{"formula": "Ga2AlBAs4", "sg": "R3m", "case": "neutral vacancy on the B sublattice (V(B)), 72-site supercell, all Δμ = 0 relative to the elemental phases", "xc": "PBEsol", "remark": "doubtful", "E_f [eV]": -0.02}
{"formula": "Hf2RuSi2", "sg": "P4/mbm", "xc": "PBEsol", "electronic DOS in a window of about ±0.4 eV centered on the Fermi energy [states/eV per atom]": 0.411}
{"formula": "Mg4Au3Cu", "sg": "R-3m", "case": "Pd substitutional on Au (Pd(Au)) (14-fold site), 1/12 substitution", "xc": "r2SCAN", "ΔE_sub [eV]": -0.25}
{"formula": "Y3PtPd2Sn3", "sg": "P31m", "case": "neutral antisite Pt on the Pd sublattice (Pt(Pd)), 27-atom supercell", "xc": "vdW-DF2", "electronic DOS in a window of about ±0.4 eV centered on the Fermi energy [states/eV per atom]": 0.392}
{"formula": "CaF2", "sg": "Fm-3m", "case": "Nb substitutional on Ca (Nb(Ca)), 1/8 substitution", "xc": "HSE06", "ΔE_sub [eV]": 6.86}
{"formula": "BaNi2Sn2O7", "sg": "I4/mmm", "case": "F substitutional on O (F(O)) (6-fold site), 1/14 substitution", "xc": "PBEsol+DMFT", "remark": "not the ground state", "largest lasting magnetic moment of any d shell in the paramagnetic regime [Bohr magnetons]": 1.906, "max. d-shell μ_inst [Bohr magnetons]": 1.932}
{"formula": "SrAgO2", "sg": "C2/m", "xc": "N12-SX", "harmonic mean of the directional hole effective masses [m_e]": 0.805}
{"formula": "Cd4Zn3S7", "sg": "Imm2", "xc": "WC", "remark": "doubtful: it includes the strain energy of another functional's geometry", "ΔHf [eV per atom]": -0.77}
{"formula": "Ti2AlC MAX phase", "case": "Rh substitutional on Ti (Rh(Ti)), 1/16 substitution", "xc": "PBEsol", "electronic DOS in a window of about ±0.4 eV centered on the Fermi energy [states/eV per atom]": 0.468}
{"formula": "Ir8Rh(100) surface", "sg": "I4/mmm", "case": "thickness t = 4.1 Å", "xc": "HISS", "calculated band-gap energy [eV]": 0.00}
{"formula": "Pb2SnMgTeS3", "sg": "P-1", "xc": "HSE06", "average distance d_avg from S to the 6 nearest atoms [Å]": 2.961}
{"formula": "MgCu2SnSe4", "sg": "P-42m", "case": "I substitutional on Se (I(Se)), 1/16 substitution", "xc": "r2SCAN", "ΔE_sub [eV]": 0.73}
{"formula": "BaCu2Sb2(100) surface", "sg": "P4/nmm", "case": "thickness t = 9.3 Å", "xc": "r2SCAN+SOC", "electron work function [eV]": 3.84}
{"formula": "ordered Mn3Ge0.5Si0.5", "sg": "P4/mmm", "case": "neutral antisite Si on the Mn sublattice (Si(Mn)) (next to 8 Mn and 4 Si), 32-site supercell, all Δμ = 0 relative to the elemental phases", "xc": "r2SCAN+rVV10", "E_f [eV]": -0.89}
{"formula": "MoPt8", "sg": "I4/mmm", "xc": "PBEsol", "cell volume per atom [A^3/atom]": 15.0}
{"formula": "MgCd3Zn2S6", "sg": "P31m", "case": "(10-10) surface, 6.0 Å film", "xc": "vdW-DF-cx", "calculated Eg (direct) [eV]": 2.637}
{"formula": "SnGeSSe", "sg": "P21/m", "case": "sheet, 1 layer", "xc": "LDA", "valence band maximum below the vacuum level [eV]": 4.97}
{"formula": "Li2PbGeCl6", "sg": "R3", "case": "neutral antisite Ge on the Cl sublattice (Ge(Cl)) (site 2 of 2), 40-site supercell, all Δμ = 0 relative to the elemental phases", "xc": "r2SCAN", "E_f [eV]": 4.41}
{"formula": "Sb4Se3Te3", "sg": "Immm", "case": "(100) surface, 8.5 Å film", "xc": "LDA", "remark": "doubtful: it includes the strain energy of another functional's geometry", "surface energy σ [J m⁻²]": 0.41}
{"formula": "orthorhombic PtSi", "sg": "Pnma", "case": "Bi substituting for Pt, 1 in 16", "xc": "PET-OMat-S (machine-learned potential)", "ΔE_sub [eV]": 4.51}
{"formula": "SnSi10C", "sg": "Pm", "case": "neutral antisite Si on the C sublattice (Si(C)), 72-site supercell, all Δμ = 0 relative to the elemental phases", "xc": "HSE06", "remark": "doubtful: it includes the strain energy of another functional's geometry", "E_f [eV]": -1.88}
{"formula": "tetragonal YSi2", "case": "Ti substitutional on Y (Ti(Y)), 1/10 substitution", "xc": "HSE06", "electronic DOS in a window of about ±0.4 eV centered on the Fermi energy [states/eV per atom]": 0.353}
{"formula": "MnFeAl", "sg": "I4mm", "xc": "r2SCAN", "remark": "doubtful", "magnetic moment [Bohr magnetons per atom]": 0.43}
{"formula": "Cs2CuAuI6(100) surface", "sg": "I4/mmm", "case": "thickness t = 8.1 Å", "xc": "PBEsol", "surface energy σ [J m⁻²]": 0.09}